- orthorhombic Se3 Ta1 Te1 (Ama2, no. 40): HSE volume per atom 24.2 A^3/atom
- rhombohedral La1 P2 Zr1 (R$\bar{3}$m, no. 166): PET-OMat-S (machine-learned potential) volume per atom 22.3 A^3/atom